Computed values

PBEsol gives the band of the rock of CH3 bonded to C (mixed with the skeletal bend at N bonded to two C and Hf; Hf-N stretch of N bonded to two C and Hf; the 6th highest in wavenumber of 7 such; one mode per cell) at the reacting site after the step O-H* + Hf(NEt2)4 → O-Hf(NEt2)3* + HNEt2 on Q³ α-cristobalite SiO2(101) surface (4.9 SiOH nm⁻²) (1.6 nm² per periodic cell) (remark: not checked against measurements; the product may have lower forms) an absolute IR intensity A per cell (E-field perpendicular to the surface) of 3.8 km/mol.